Simulation summary

With r2SCAN+rVV10, we obtain for the etch step (*Ge)(*GeH)GeCl2 → the surface without it + GeCl2(g) (GeCl2 leaving; once the site has reacted with 1 HCl) on Ge(110) surface with each topmost Ge atom bonded to one H atom (1.36 nm² supercell) a Ge-Ge distance at the transition state (a bond that the reaction breaks, shorter of two) of 2.87 Å and a Ge-Ge distance at the transition state (a bond that the reaction breaks, longer of two) of 3.18 Å.
With PBEsol on rescaled r2SCAN geometries, we obtain for an extra O atom in amorphous Ti42C17N41 (mean over cells, most stable site half filled in equilibrium with ideal triplet O2 gas) (remark: not checked against measurements; a most stable site has a host atom moved to another place, and a lower one may have been missed; a cell of the glass isn't fully settled; a learned potential made the glass) a log₁₀(p/bar) of the gas at 25 °C of -121.9, a log₁₀(p/bar) of the gas at 100 °C of -95.5 and a log₁₀(p/bar) of the gas at 400 °C of -48.9.
Calculations on a Ga atom (neighbours O at 1.83, 1.85 and 1.91 Å; H at 1.59 Å; nearest metal Zn at 3.08 Å; 1.59 Å from the defect) at interstitial H (charge -1; as H on metal; nearest metals Ga at 1.6 Å, In at 2.3 Å, Zn at 2.7 Å, In at 2.8 Å and In at 3.3 Å) in amorphous In-Ga-Zn-O (In:Ga:Zn = 3:2:1) with LAK ΔSCF on r2SCAN geometries (remark: not checked against measurements; a learned potential made the glass; usually not the lowest form at this charge; without the cell's charged background, about 0.2 eV higher per unit of positive charge) yield a Ga 2p XPS binding energy shift vs. the mean over Ga atoms in the defect-free film of -0.15 eV.
Calculations on the point defect Co_i in orthorhombic silicon carbodiimide nitride (space group Aea2) with DD-RSH-CAM yield a Co–N nearest-neighbour bond length for charge +2 of 2.11 angstrom, a Co–N nearest-neighbour bond length for charge +1 of 2.20 angstrom, a Co–C nearest-neighbour bond length for charge -1 of 1.86 angstrom and a Co–C nearest-neighbour bond length for charge -2 of 1.97 angstrom.
With LAK on r2SCAN geometries, we obtain for a Zn atom (bonded to 4 O; 3.46 Å from the defect) at an O vacancy (charge 0; the missing O was bonded to 1 Ga and 3 Zn; nearest metals Zn at 1.4 Å, Zn at 1.8 Å, Zn at 1.9 Å, Ga at 3.0 Å and Zn at 3.4 Å) in a-Ga-Zn-O (cation ratio Ga:Zn = 1:5) (remark: such values missed their lab check; a learned potential made the glass; includes a lasting rearrangement of the glass) a C_Q(⁶⁷Zn) of 21.2 MHz.
Calculations on Ga on In's site next to a vacancy of In in bixbyite In2O3 (space group Ia-3) (on the In site with 6 O neighbours at a mean 2.19 Å and the In site with 6 O neighbours at a mean 2.19 Å, net spin 1 μB at charge 0 and 0 μB at charge -1) with HSE06 hybrid DFT (remark: a lower electronic state was found; such values missed their lab check) yield a structural relaxation energy of the q = 0 state from the atomic positions of the q = -1 state of 1.40 eV, a Huang–Rhys factor in charge state 0, starting from the geometry of charge state -1 of 41, a ħω_eff, charge state q = 0, along the 0/-1 configuration coordinate of 31 meV, a structural relaxation energy of the q = -1 state from the atomic positions of the q = 0 state of 1.44 eV, a Huang–Rhys factor in charge state -1, starting from the geometry of charge state 0 of 43 and a ħω_eff, charge state q = -1, along the 0/-1 configuration coordinate of 31 meV.
Calculations on a Hf atom (in a molecule with no bond to the surface; bonded to 3 N and 5 C) of intact adsorbed HfCp(NMe2)3 on β-Si3N4(0001) with 6.0 NH2 and 6.0 NH per nm² (coverage 0.67 per nm²) with HSE06 ΔSCF on r2SCAN+rVV10 geometries (remark: not checked against measurements; less sure for a transition metal in a compound) yield a Hf 4f7/2 BE shift vs. Hf bound to 3 N and 5 C in CpHf(NMe2)3 vapor of -0.71 eV.
Calculations on cubic barium tin oxide (space group Pm-3m) (cubic perovskite structure, stretched along [111] with the remaining stresses relaxed to zero) with r2SCAN meta-GGA (remark: not checked against measurements; approximate; only a few wavevectors were tested) yield an ideal strength (true stress, limited by phonon instability) of 21.3 GPa and a tensile engineering strain at first instability of 10.2 %.
Calculations on an O atom (bonded to 3 In and 1 Ga; 3.95 Å from the defect) at interstitial H (charge -1; as H on metal; nearest metals In at 1.8 Å, In at 1.9 Å, Zn at 2.7 Å, Zn at 3.0 Å and In at 3.2 Å) in amorphous In-Ga-Zn-O (In:Ga:Zn = 2:1:1) with LAK on r2SCAN geometries (remark: such values missed their lab check; a learned potential made the glass; usually not the lowest form at this charge; the sign means little, as η is near 1) yield a nuclear quadrupole coupling constant C_Q of ¹⁷O of -1.92 MHz.
With binary-encounter-Bethe (BEB) theory on G0W0 levels//ωB97X-D3(BJ), we obtain for gaseous IrBr2 (name: iridium dibromide) (remark: not checked against measurements) an electron collisional ionisation rate coefficient in a Maxwellian plasma with kT_e = 2 eV of 4.8e-16 m³/s, an electron collisional ionisation rate coefficient in a Maxwellian plasma with kT_e = 3 eV of 4e-15 m³/s, an electron collisional ionisation rate coefficient in a Maxwellian plasma with kT_e = 5 eV of 2.5e-14 m³/s and an electron collisional ionisation rate coefficient in a Maxwellian plasma with kT_e = 10 eV of 1.2e-13 m³/s.
Calculations on H at an interstitial site near the interface between the MoS2 monolayer and its amorphous Al2O3 overlayer (depth of 2.4 Å in amorphous Al2O3 from interface 1, 1 O neighbor(s) in charge state +1, 1 H neighbor(s) in charge state -1) with HSE06+D3(BJ) (remark: one site in one model; this method missed its lab check) yield an isotropic H-1 hyperfine coupling constant of the atom with the largest spin density, charge state 0 of 1422.8 MHz.
Calculations on layered hexagonal AlN alloyed with Mg and Ti (8.33% and 8.33% of the cation sublattice, respectively), flat layers imposed (pinned to the wurtzite polymorph's (0001) surface mesh, biaxial in-plane strain of +1%, cation disorder from a single Al40Mg4Ti4N48 SQS) with r2SCAN+rVV10 (remark: not checked against measurements) yield a relative energy (wurtzite film = 0) of 248.1 meV per formula unit.
Calculations on a Si dangling bond (backed by two N and one O) with added S near the interface of SiO2 on Si3N4 (z = 0.7 Å into amorphous Si3N4, with z = 0 at interface 2) with HSE06 hybrid DFT (remark: one site in one model; this method missed its lab check) yield an isotropic S-33 hyperfine coupling constant of the atom with the largest spin density, charge state 0 of 15.9 MHz.
With r2SCAN+rVV10, we obtain for the band of the symmetric Si-O stretch of O bonded to two Si (mixed with the symmetric Si-C stretch of CH3 bonded to Si; one mode per cell) at the reacting site after the step O-H* + SiMe3(NMe2) → O-SiMe3* + HNMe2 on Si(111), with one OH on each top Si atom (1.2 nm² cell) (remark: an idealized termination; the product may have lower forms) a mean internuclear distance r of the bonds taking part in the stretch of 1.641 angstrom, a k∥ (Cartesian, interatomic, along the bond) of 23.5 eV/Å² and a band composition (share of the assigned motion) of 62 %.
Calculations on an O atom (bonded to 1 In, 1 Ga and 2 Zn; 2.63 Å from the defect) at an O vacancy holding one H (charge -1; as H on metal; the missing O was bonded to 1 Ga and 2 Zn; nearest metals Zn at 1.6 Å, Ga at 1.7 Å, Zn at 2.1 Å, Zn at 3.2 Å and Ga at 3.3 Å) in amorphous In-Ga-Zn-O (In:Ga:Zn = 1:1:2) with HSE06 on r2SCAN geometries (remark: such values missed their lab check; a learned potential made the glass; it may ionize in a larger cell; metals trap two of the electrons, and in HSE06 such forms are almost never as stable as charge +1) yield a nuclear quadrupole coupling constant C_Q of ¹⁷O of -2.68 MHz.
Calculations on the reaction Se-Se + HCl → Se-Cl + H-Se of one molecule with one Se-Se bond in a-As2Se3 (scissile homonuclear Se–Se bond of 2.36 Å, picked for low TS energy, attacked Se bound to 1 Se and 1 As, leaving Se bound to 1 Se and 1 As at an angle of 99° to the bond) with PBE0-D3(BJ) on r2SCAN+rVV10 geometries (remark: a learned potential made the glass) yield a calculated supercell bandgap at the Γ point prior to insertion of the molecule of 2.72 eV, a calculated cell bandgap at the Γ point with the molecule adjacent, prior to reaction of 2.66 eV and a calculated Eg(Γ) of the product cell of 2.66 eV.
With rev-vdW-DF2, we obtain for solid Mg2(thd)2(dmamp)2 (molecular crystal, space group P-1, 1 formula unit per primitive cell) a lowest non-acoustic phonon frequency at the Gamma point of 25 1/cm.
With HSE06 hybrid DFT, we obtain for interstitial O near the interface of amorphous Al2O3 on amorphous InGaZnO4 (0.5 Å into the amorphous InGaZnO4 from interface 2, bonded to 1 O + 1 Zn at charge +2, bonded to 1 Al + 2 In + 1 Zn at charge -2) (remark: one site in one model; a metastable level; the glass itself may hold the carrier; not converged with the cell's size; its depth differs with its charge; this method missed its lab check; includes rebonding) a mass-weighted distortion ΔQ (0/-1) of 21.9 amu^½ Å.
Calculations on the point defect Ag_Sb in monoclinic BiSbTe3 (space group P2/m) (ordered alloy) with r2SCAN+rVV10 with HSE06 band edges (remark: a further charge may be stable; this method missed its lab check) yield a highest thermodynamically stable charge state of 0.00 e and a lowest stable net charge of -2 e.
Calculations on Sn impurity at the Σ7 (321)[-111] symmetric tilt grain boundary of face-centered cubic Rh (solute swapped for a Rh atom 2.4 Å from the plane of the boundary, one per 0.81 nm² of boundary area) with r2SCAN meta-GGA (remark: this method missed its lab check) yield an energy change on moving the solute from a substitutional site in bulk Rh to the segregation site of -0.08 eV.
With LAK ΔSCF on r2SCAN geometries, we obtain for the nearest metal to an H on metal at an O vacancy holding two H (charge +2) in a-In-Zn-O (cation ratio In:Zn = 1:5) (remark: not checked against measurements; a learned potential made the glass; without the cell's charged background, about 0.2 eV higher per unit of positive charge; some sites include a lasting rearrangement of the glass) an average Zn 2p chemical shift at 5 zinc sites from the mean zinc binding energy in the defect-free film of 0.23 eV, a min. ΔBE(Zn 2p) (5 Zn sites, vs. mean Zn BE of the defect-free film) of 0.11 eV and a Zn 2p chemical shift with respect to the average Zn 2p binding energy in the defect-free film, highest of 5 sites where that atom is zinc of 0.36 eV.
Calculations on As substituting for Ga at the Ga core of a 90° Shockley partial in cubic gallium(III) phosphide (space group F-43m) (Burgers vector 1/6⟨112⟩, line along ⟨110⟩, glide plane (111), core structure: glide set, with the double-period reconstruction, one defect per 15.4 Å of line) with r2SCAN meta-GGA (remark: this method missed its lab check in Si; includes the potential of a charged line, which depends on the cell) yield a defect–dislocation binding energy at midgap EF, q = +2 at the core and q = +1 in the bulk, positive for attraction of 1.70 eV, a segregation energy to the dislocation for charge state +2, sign chosen so that positive means attraction of 2.19 eV and a segregation energy to the dislocation for charge state +1, sign chosen so that positive means attraction of 1.75 eV.
With r2SCAN+rVV10, we obtain for (001)-oriented polar orthorhombic HfO2 (space group Pca2_1) between short-circuited (110)-oriented molybdenum electrodes (8 cation planes thick, bcc Mo strained to fit the film, abrupt single-domain model, polarization counted from cubic fluorite, with 1 O added for each outermost cation at its top interface, polarized away from the top interface) (remark: not checked against measurements) a zero-field OOP polarization of the mid-film geometry (ref. cubic fluorite) of 54.6 μC/cm², a D at the film center of 54.6 μC/cm², an out-of-plane strain at the film center relative to bulk with the same in-plane lattice parameters of -0.1 % and a bulk ⟨Δz⟩ (mean out-of-plane polar cation–anion offset) of 0.29 angstrom.
With r2SCAN+rVV10, we obtain for Mg,W:Hf0.5Zr0.5O2, orthorhombic Pbcn, 6.25% Mg + 6.25% W on cation sites (fully relaxed Hf14Zr14Mg2W2O64 supercell, one special quasi-random structure) (remark: not checked against measurements) a short lattice constant of the pseudocubic cell of 4.922 angstrom, an intermediate axis length of the pseudocubic unit cell of 5.187 angstrom and a longest pseudocubic axis of 5.677 angstrom.
With r2SCAN meta-GGA, we obtain for Ir on Ba's site in rhombohedral BaTiO3 (space group R3m) an Ir–O nearest-neighbour bond length for charge +1 of 1.94 angstrom, a distance of the Ir atom from the lattice site, charge +1 of 1.01 angstrom, an Ir–O nearest-neighbour bond length for charge -1 of 2.05 angstrom and a distance of the Ir atom from the lattice site, charge -1 of 1.64 angstrom.
With PBEsol on r2SCAN geometries, we obtain for the point defect Sn_i in hexagonal tantalum mononitride (space group P-62m) (remark: not checked against measurements; may not be converged with the cell's size; it pushes an atom of N off its site) a heat of solution of Sn from bulk tin of 11.24 eV.
With rev-vdW-DF2, we obtain for a 4-layer stack of WSi2N4 in AbBcBbA BcCaCcB CaAbAaC AbBcBbA stacking (atomic planes listed from the bottom, A/B/C for anions and a/b/c for cations) (remark: not checked against measurements; this method probably binds layers somewhat too strongly) a layer-layer binding energy per vdW interface of 23.63 meV Å⁻².
Calculations on the ligand transfer F* + Ga(CH3)3 → CH3* + GaF(CH3)2, which hands CH3 to a top Zr atom (originally bonded to 6 F) on β-ZrF4(100) (1.54 nm² cell) with rev-vdW-DF2//r2SCAN+rVV10 (remark: not checked against measurements) yield an energy of the most strongly bound state found relative to the separated reactants of -0.75 eV and a ΔE_rxn from the most strongly bound state found to the separated products of 1.78 eV.
With rev-vdW-DF2 on r2SCAN+rVV10 geometries, we obtain for one Cl atom on free-standing pristine monolayer 1H-MoS2 (where it lands) a total magnetic moment of 1 Bohr magnetons.
Calculations on an O atom (bonded to 3 In and 1 Zn; 2.94 Å from the defect) at an O vacancy holding one H (charge +1; as H on metal; the missing O was bonded to 1 In and 2 Zn; nearest metals Zn at 1.8 Å, In at 2.0 Å, Zn at 2.6 Å, Zn at 3.4 Å and Zn at 3.4 Å) in amorphous In-Ga-Zn-O (In:Ga:Zn = 2:1:3) with LAK on r2SCAN geometries (remark: such values missed their lab check; a learned potential made the glass) yield a nuclear quadrupole coupling constant C_Q of ¹⁷O of -2.58 MHz.
Calculations on Sb hopping between interstitial positions in monoclinic zirconium dioxide (space group P2_1/c) (path: the lowest for long-range travel within one plane, charge -1) with GGA-PBEsol (remark: not checked against measurements) yield a diffusion barrier of 1.60 eV.
Calculations on Ca_i in amorphous TiO2 (Fermi level in the centre of the gap) with PBEsol on r2SCAN geometries (remark: not checked against measurements; a learned potential made the glass) yield a stable charge state q of 2 e.